Simulation summary

Compound & Symmetry & System & Method & Atomic volume [Å^3/atom] \\
\hline
Ti3Te4 & R-3 & -1% biaxial strain in the (0001) plane & DFT-r2SCAN & 28.5 \\
YNi4SnAl2 & R-3m & - & DFT-HSE06 & 15.4 \\
HfRh4In2Si & No. 123 & under biaxial strain of -1% in the (001) plane & DFT-PBEsol & 15.3 \\
Sc2RuAu & No. 225 & - & DFT-PBEsol & 17.3 \\